monoclinic As1 Ba1 O5 Pd1 [#15] by r2SCAN shifted to the HSE06 gap → refractive index at long wavelengths 2.94, electronic permittivity 8.63, birefringence at long wavelengths 2.485, birefringence at 589 nm 1.080, onset of direct absorption at 1 per μm 1.49 eV, computed onset above band gap 0.00 eV